Simulation summary

| compound | space group | system | theory | result |
|---|---|---|---|---|
| cubic GeTe | Fm-3m | electrons | HSE06 with spin–orbit coupling | thermopower at 300 K for a doping level of 1e+18 cm⁻³ -371 uV/K; thermopower at 300 K for a doping level of 1e+19 cm⁻³ -219 uV/K; thermopower at 300 K for a doping level of 1e+20 cm⁻³ -119 uV/K; thermopower at 300 K for a doping level of 1e+21 cm⁻³ -54 uV/K |
| LaYbS3 | Pnma | T = 600 K | DFT (r2SCAN) | lattice thermal conductivity 0.84 W m-1 K-1; lattice contribution to thermal conductivity in the isotopically pure limit 0.84 W m-1 K-1; phonon thermal conductivity κph in grains of size 100 nm 0.74 W m-1 K-1; lattice component of thermal diffusivity 0.51 mm²/s; ρc_v 1.65 MJ/(m³ K); Cv-weighted anharmonic phonon linewidth as % of frequency 5.6 |
| NiInGaO4 | Imma | - | r2SCAN+U and HSE06 | electronic contribution to the dielectric constant 4.02; lattice contribution to the static dielectric constant 5.52; RI 2.00; Δn 0.034; reflectance in the transparent region below the gap 0.112; αe 9.41 Å³ per formula unit |
| Sc2O2Se | P63/mmc | holes | HSE06 with spin–orbit coupling | thermopower at 600 K for a doping level of 1e+18 cm⁻³ 557 uV/K; thermopower at 600 K for a doping level of 1e+19 cm⁻³ 361 uV/K; thermopower at 600 K for a doping level of 1e+20 cm⁻³ 178 uV/K; thermopower at 600 K for a doping level of 1e+21 cm⁻³ 70 uV/K |